Calculated properties

When tetragonal PdPtGeSi [P4mm] is calculated with SCAN (remark: doubtful: it includes the strain energy of another functional's geometry), the formation energy from the elements is -0.5 eV atom⁻¹.